First-principles data

Crystal & Symmetry & Case & Theory & Result & lab value \\
\hline
NdFeRu & Imma & (001) surface & DFT-r2SCAN & surface energy σ 1.55 J m⁻² & - \\
NaBO2 & R-3c & - & DFT-r2SCAN & density 2.56 g/cm³; decomposition energy ΔE$_d$ (compound minus competing phases) -30 meV/atom; E$_{coh}$ per atom 5.66 eV per atom & density = 2.46 g/cm³ (hexagonal, 293 K) \\